ωB97M-V//ωB97X-D3(BJ) run on gaseous Mo(C6H6), name: (benzene)molybdenum finished: Mo 5s weight in the excess-electron MO of the relaxed anion = 74 %, weight of the relaxed anion's excess-electron orbital outside the span of the occupied free-atom shells = 23 %, root-mean-square radius of the excess electron's orbital at the optimized anion geometry = 3.1 Å
ωB97M-V//ωB97X-D3(BJ) run on gaseous Mo(PMe3), name: (trimethylphosphine)molybdenum finished: Mo 5s weight in the excess-electron MO of the relaxed anion = 79 %, Mo 4d weight in the excess-electron MO of the relaxed anion = 8 %, weight of the relaxed anion's excess-electron orbital outside the span of the occupied free-atom shells = 10 %, root-mean-square radius of the excess electron's orbital at the optimized anion geometry = 3.2 Å
ωB97M-V//ωB97X-D3(BJ) run on gaseous Mo(OH), name: hydroxomolybdenum finished: Mo 5s weight in the excess-electron MO of the relaxed anion = 87 %, weight of the relaxed anion's excess-electron orbital outside the span of the occupied free-atom shells = 8 %, root-mean-square radius of the excess electron's orbital at the optimized anion geometry = 2.8 Å
ωB97M-V//ωB97X-D3(BJ) run on gaseous MoCl(PMe3), name: chloro(trimethylphosphine)molybdenum finished: Mo 5s weight in the excess-electron MO of the relaxed anion = 59 %, Mo 4d weight in the excess-electron MO of the relaxed anion = 33 %, weight of the relaxed anion's excess-electron orbital outside the span of the occupied free-atom shells = 6 %, root-mean-square radius of the excess electron's orbital at the optimized anion geometry = 2.7 Å
ωB97M-V//ωB97X-D3(BJ) run on gaseous Mo(C2H4), name: (ethylene)molybdenum (remark: a ground state's spin is unsure; spin-contaminated) finished: Mo 5s weight in the excess-electron MO of the relaxed anion = 77 %, weight of the relaxed anion's excess-electron orbital outside the span of the occupied free-atom shells = 18 %, root-mean-square radius of the excess electron's orbital at the optimized anion geometry = 3.0 Å
ωB97M-V//ωB97X-D3(BJ) run on gaseous Mo(acac), name: (acetylacetonato)molybdenum (remark: a ground state's spin is unsure; spin-contaminated) finished: Mo 5s weight in the excess-electron MO of the relaxed anion = 53 %, Mo 4d weight in the excess-electron MO of the relaxed anion = 16 %, O 2s weight in the excess-electron MO of the relaxed anion = 4 %, weight of the relaxed anion's excess-electron orbital outside the span of the occupied free-atom shells = 23 %, root-mean-square radius of the excess electron's orbital at the optimized anion geometry = 2.3 Å